Simulation summary

A (11-20) slab of Al2C in P-3m1, #164 (d_slab = 6.2 Å) was studied in r2SCAN, where its average nearest-neighbour interatomic distance equals 1.996 Å, its height difference between the highest and lowest nuclei in the film equals 4.501 Å and its closest atom–atom distance equals 1.961 Å.

A (101) slab of Co5Si in P4/mmm, #123 (d_slab = 5.0 Å) was studied in PBEsol+DMFT, where its largest local d moment surviving at long times in the paramagnet equals 1.408 Bohr magnetons, its max. d-shell μ_inst equals 1.811 Bohr magnetons and its effective mass enhancement equals 3.064.

Within PET-OMAD-S (machine-learned potential), Mo4Ti in R-3m, #166 is found to have a cell volume per atom of 15.3 Å^3/atom.

Within r2SCAN, the Cr(V) defect in Mo3V in Fm-3m, #225 (1/8 substitution) is found to have a substitution energy E_sub of 0.90 eV.

Within r2SCAN+D3(BJ)-ATM, CdMg3O8Zn4 in C2, #5 is found to have an εs of 7.5.

Within HSE06, a (100) slab of CaGaSiZn2 in I-4m2, #119 (d_slab = 4.0 Å) (remark: doubtful: it includes the strain energy of another functional's geometry) is found to have an E_surf of 0.78 J m⁻².

Within TM, the As(Mg) defect (4-fold site) in Mg3Nb6O11 in P-3m1, #164 (1/6 substitution) is found to have a calculated largest energy gap near the Fermi level of 0.212 eV and a calculated occupied-unoccupied gap of 0.000 eV.

Within LDA, the Sc(Ca) defect in CaCu3Se3 in R-3, #148 (1/4 substitution) (remark: doubtful: it includes the strain energy of another functional's geometry) is found to have a substitution energy E_sub of -0.30 eV.

Within HSE06+D3(BJ), a neutral S vacancy (next to 3 Ta) in HfTaS2Te2 in P3m1 (24-atom cell) is found to have a DOS within ~0.4 eV of EF of 0.199 states/eV per atom.

Within BLYP, Y substituting for Sc (site 3 of 4) in Sc5Ga3 in C2/m (1 in 20) is found to have a DOS within ~0.4 eV of EF of 0.963 states/eV per atom.

A (010) slab of B2LaRu2 in Fddd, #70 (d_slab = 9.1 Å) was studied in PET-OMAD-S (machine-learned potential), where its E_surf equals 1.84 J m⁻².

Within HSE06, BiLiSr in P4/nmm, #129 is found to have a Voigt–Reuss–Hill shear modulus of 22.93 GPa, a modulus of elasticity (Hill average) of 55.41 GPa, a stiffness matrix element C11 of 69.09 GPa, a stiffness matrix element C12 of 11.98 GPa, a stiffness matrix element C13 of 21.04 GPa and a stiffness matrix element C33 of 42.51 GPa.

Within PBEsol, Cd4MgS3SeTe in Cm, #8 is found to have a calculated bandgap of 0.81 eV.

Within MS-PBEl, a (101) slab of AgHfTa in P4/nmm, #129 (d_slab = 12.8 Å) is found to have a DOS within ~0.2 eV of EF of 0.935 states/eV per atom.

The neutral Sc(In) defect in AlIn2N7Sc4 in C2/m, #12 (pure-element reservoirs, 42-atom supercell) was studied in SG4, where its energy of formation equals -4.48 eV.

Within HSE06, Ti8C4NO3 in R-3m is found to have a DOS within ~0.4 eV of EF of 0.295 states/eV per atom, a Voigt–Reuss–Hill shear modulus of 169.7 GPa, a modulus of elasticity (Hill average) of 417.8 GPa, a stiffness matrix element C11 of 489.0 GPa, a stiffness matrix element C12 of 152.7 GPa and a stiffness matrix element C13 of 141.7 GPa.

A (010) slab of vanadyl molybdate (VMoO5) in Cm, #8 (d_slab = 5.6 Å) was studied in HSE06, where its work function equals 5.54 eV.

A neutral Rh vacancy in Mg3RhPt2 in P-3m1 (48-atom cell, from the pure elements) was studied in OFR2 (remark: doubtful: it includes the strain energy of another functional's geometry), where its energy of formation equals 0.87 eV.

Experimentally, Ta2O5 (phase not stated) has a band gap of 4.0 eV (n-type). Within HSE06, the Sn(Ta) defect in tantala (Ta2O5) in Cmmm, #65 (25% Sn-doped) is found to have a calculated largest energy gap near the Fermi level of 2.022 eV, a calculated occupied-unoccupied gap of 1.896 eV, a total spin magnetic moment of the cell of 1 Bohr magnetons and a highest spin magnetic moment among all atomic sites of 0.756 Bohr magnetons.

Within SOGGA, Ag8GaZn2 in C2/m, #12 (remark: doubtful: it includes the strain energy of another functional's geometry) is found to have a formation energy from the elements of -0.04 eV atom⁻¹.

Se2Ta2Te4W in P3m1, #156 was studied in r2SCAN+rVV10, where its unit-cell edge length a equals 3.541 Å and its unit cell dimension c equals 21.32 Å.

A (001)-cut slab of Ni3Rh2 (~13 Å slab cut parallel to {110} of the cubic parent structure, with Pt occupying the outermost Ni sites) was studied in PBEsol (remark: doubtful), where its DOS within ~0.2 eV of EF equals 1.753 states/eV per atom and its highest spin magnetic moment among all atomic sites equals 0.650 Bohr magnetons.

Measurements on undoped AgInTe2 (chalcopyrite, I-42d) find a band gap of 0.96 eV. The P(Ag) defect in chalcopyrite silver indium telluride (12.5% P-doped) was studied in DD-r2SCANH (remark: doubtful), where its calculated largest energy gap near the Fermi level equals 0.540 eV.

F substituting for B in W2B in I4/mcm (1 in 8) was studied in LDA (remark: doubtful: it includes the strain energy of another functional's geometry), where its substitution energy E_sub equals 2.97 eV.